The reaction Ru(EtCp)(NC4H4) → Ru(EtCp)* + NC4H4* (Ru(EtCp)(NC4H4) = (ethylcyclopentadienyl)(pyrrolyl)ruthenium) at a full inhibitor layer of butanethiol (bound by BuSH → C4H9S* + ½ H2; 5.6 per nm²) on bare TiN(100) (1.78 nm² cell) was studied in rev-vdW-DF2//r2SCAN+rVV10 (remark: not checked against measurements; from a constrained structure, not a true saddle; its electronic state is in doubt; the inhibitors move aside, over an unknown barrier; the reference layer relaxed to a lower form), where its activation barrier (from the adsorbed state) equals 7.13 eV.
Within optB88-vdW//r2SCAN+rVV10, the reaction C8H18O3P* + H* → C8H18 + HO3P* at a full inhibitor layer of octylphosphonic acid (bound by OctPO3H2 + NH2* → PC8H18O3* + NH3; 4.3 per nm²) on amorphous Si₃N₄ with surface densities of 4.3 NH₂ and 4.3 NH per nm² (slab cell with a surface area of 1.16 nm²) (remark: r2SCAN+rVV10 missed its lab check on layers' densities and losses; its edge-sharing tetrahedra may be unusually reactive; one patch of a glass that a learned potential made; the slab has a lower form) is found to have an activation barrier of 2.78 eV.